r2SCAN meta-GGA gives Zr6PtGa (Pm-3, No. 200) a D_calc of 8.27 g/cm^3, a decomposition energy (negative if stable) of 42 meV atom⁻¹, an atomization energy per atom of 5.80 eV per atom and a total DOS at the Fermi energy of 1.13 per eV per atom.